Cd₂Cs₂I₅Br (I4/mmm, tetragonal) was studied in PBEsol, where its elastic Debye temperature equals 141.2 K.

Measurements on In2HgTe4 (I-42m) find a bulk modulus of 29.9 GPa (defect stannite, single crystal, 77 K, ultrasonic). In₂HgTe₄ (I4̄2m, tetragonal) was studied in r²SCAN, where its bulk modulus equals 27 GPa.

A (112̄0) slab of InBNSb (R3m, rhombohedral) (7.2 Å thick film) was studied in LDA (remark: doubtful: it includes the strain energy of another functional's geometry), where its surface energy equals 0.79 J/m².

A (010) slab of ordered Zr₀.₅Ti₀.₅Si (Pmc2₁, orthorhombic) (5.1 Å thick film) was studied in PW91 (remark: doubtful: it includes the strain energy of another functional's geometry), where its surface energy equals 2.20 J/m².

Within LAK, the point defect Sn_Sb in Ga₃As₂Sb (P3m1, trigonal) (substituted fraction x = 1/4) is found to have a theoretical gap between filled and empty levels of 0.000 eV.

Within rev-vdW-DF2, a sheet of CdSiCl6 (R3) (2 layers) is found to have a theoretical band gap of 3.58 eV.

Within LDA, a (001) slab of CuAgF₄ (P2₁/c, monoclinic) (5.3 Å thick film) is found to have a mean distance to the nearest neighbour of 1.866 Å, a distance between the film's outermost nuclei of 4.012 Å and a shortest distance between two atoms of 1.816 Å.

The point defect V_Hf⁰ (site 1 of 2) in TiZrHf₂O₈ (Pmm2, orthorhombic) (24-atom simulation cell, with respect to the elemental phases) was studied in MACE-MPA-0 (machine-learned potential), where its formation energy equals 16.38 eV.

A 2D form of WSSe (R3m, rhombohedral) (1-layer-thick film) was studied in PET-OMAD-S+D3(BJ) (machine-learned potential), where its formation energy equals -0.63 eV per atom.

A sheet of Al5InTe3Se3 was studied in PBEsol, where its energy of mixing from In2TeSe and Al2TeSe as such sheets equals 5.824 meV/atom.

A neutral Se interstitial in AlSe (C2/m) (36-atom cell, Se-rich) was studied in r2SCAN+rVV10 (remark: doubtful: it includes the strain energy of another functional's geometry), where its formation energy equals -0.39 eV.

The point defect Hᵢ⁰ in CrMo₃N₄ (P6̄m2, hexagonal) (32-atom host supercell) was studied in r²SCAN, where its density of states within about 0.4 eV of the Fermi level equals 0.543 states/eV per atom.